DFT results

TASK on r2SCAN geometries predicts that AlN (space group P63mc) with 1.39% Te occupancy of the N sites (6.7×10²⁰ Te atoms per cm³) (periodic array of neutral dopants, at the undoped r2SCAN lattice, site symmetry m, no spin-orbit coupling) (remark: not checked against measurements) has a theoretical mean energy of the lowest majority-spin impurity band in the gap (above the valence band edge) of 0.68 eV, a theoretical bottom of the lowest majority-spin impurity band in the gap (above the valence band edge) of 0.48 eV, a theoretical top of the lowest majority-spin impurity band in the gap (above the valence band edge) of 0.89 eV, a filling of the lowest majority-spin impurity band in the gap of 100 %, a share on Te of the lowest majority-spin impurity band in the gap of 40 % and a share on Te's neighbors of the lowest majority-spin impurity band in the gap of 6 %.

DFT-r2SCAN gives diamond (Fd-3m) with Tl on 1.56% of the C sites (2.8×10²¹ cm⁻³) (periodic array of neutral dopants, at the undoped r2SCAN lattice, no spin-orbit coupling) (remark: not checked against measurements; the valence band edge is ill-defined) a theoretical mean energy of the lowest majority-spin impurity band in the gap (above the valence band edge) of 0.41 eV, a theoretical bottom of the lowest majority-spin impurity band in the gap (above the valence band edge) of 0.17 eV, a theoretical top of the lowest majority-spin impurity band in the gap (above the valence band edge) of 1.20 eV, a filling of the lowest majority-spin impurity band in the gap of 100 %, a share on Tl of the lowest majority-spin impurity band in the gap of 27 % and a share on Tl's neighbors of the lowest majority-spin impurity band in the gap of 38 %.